First-principles data

indium(II) sulfide in Pnnm was studied in an optimally tuned hybrid with spin-orbit coupling, where its calculated band gap equals 2.32 eV. Experimentally, it has a band gap of 2.07 eV (orthorhombic, 4.2 K).

Within DFT-r2SCAN, the (20-1) facet of Ga7Mg16N32P8Tl in Cm (remark: may be polar) is found to have a surface energy of 2.21 J/m2.

Within DFT-r2SCAN, the Ta-Ni-Cu compound Ta4Ni9Cu3 in Pmm2 is found to have a density of 12.24 g/cm³, an energy above competing phases of 24 meV/atom, a cohesive energy of 5.58 eV/atom and a states at Fermi level of 0.45 per eV per atom.

Fe8HfSe15 (iron hafnium selenide) in P1 was studied in DFT-r2SCAN, where its net magnetic moment equals 0.00 μB/atom.

Within DFT-HSE06, CuInSnSe4 (copper indium tin selenide) in I-4 is found to have a formation energy of -0.50 eV/atom.

Within HSE06 with spin-orbit coupling where it matters, averaged at 300 K, over all directions, B3 magnesium selenide is found to have a mean hole mass in HSE06 of 1.39 mₑ.

Within DFT-r2SCAN, NaAu6Ga4 in P-6m2 is found to have a net magnetic moment of 0.00 μB/atom.

Within DFT-r2SCAN, the Ba-Th compound BaTh31 in Pm-3m is found to have a density of 11.73 g/cm³, an energy above competing phases of 47 meV/atom, a cohesive energy of 5.76 eV/atom and a states at Fermi level of 1.17 per eV per atom.

Within DFT-r2SCAN, calcium tellurite in P2_1 is found to have a calculated band gap of 3.59 eV.

A neutral N monovacancy in Sc3MoN4 (scandium molybdenum nitride) in P2/c (N-rich conditions) was studied in DFT-r2SCAN, where its formation energy equals 3.53 eV.

Within DFT-HSE06, CdBe2Se3 (cadmium beryllium selenide) in Cmc2_1 is found to have a calculated band gap of 3.41 eV.

CsGeS4Sm in P2_12_12_1 was studied in DFT-HSE06 (remark: 4f levels left out), where its calculated least direct gap equals 3.59 eV.

Within r2SCAN+rVV10, ZnMnIn4S8 (zinc manganese indium sulfide) in Cm is found to have an exfoliation energy of 34.68 meV/Å².

Within DFT-r2SCAN, CdFeO3 in Pnma (remark: the magnetic order is undecided) is found to have a net magnetic moment of 0.00 μB/atom.

Within DFT-r2SCAN, the (10-12) surface of Ti2Sn in P63/mmc is found to have a surface energy of 1.64 J/m2.

Within DFT-r2SCAN, TmCo2Ge2 (thulium cobalt germanide) in I4/mmm is found to have a bulk modulus of 117 GPa.